Compound, Case, Method, Remark, Length of the shortest hydrogen bond accepted from N (H to acceptor) [angstrom], H···acceptor distance of the hydrogen bond accepted from O [angstrom], Vertical offset Δz from the highest non-H atom of the pre-adsorption surface [angstrom]
"amorphous Si2N2O surface with NH2, OH and NH densities of 1.7, 3.4 and 3.4 nm⁻², respectively", "Br atom (no bond to the surface; accepting 3 H bonds from N, accepting an H bond from O) of reacted HBr (split into Br (with no bond to the surface) and H (on N)), at a coverage of 0.85/nm²", r2SCAN+rVV10, "one small patch, and a learned potential made the glass; the surface is metastable, as it has a lower form; other products may be lower", 2.08, 2.44, 0.3